monoclinic hafnium(IV) oxide, point defect Rh_Hf, μ_tot(q = +2) = 3 μB, μ_tot(q = +1) = 2 μB
functional: HISS
remark: the same atoms are lower as another defect; the spin is unsure; a lower electronic state was found; such values missed their lab check
vertical optical emission energy, conduction band to defect, charge +2 before capture: 4.45 eV